| Compound | Space group | System | Theory | Computed band gap [eV] |
|---|---|---|---|---|
| intermetallic IrRhCo$_{2}$ | #8 | under uniaxial strain of +1% in the [010] direction | optB86b-vdW | 0.00 |
| LiWO3 | R-3c | on the lattice of LiOsO3 | GGA-PBE | 0.00 |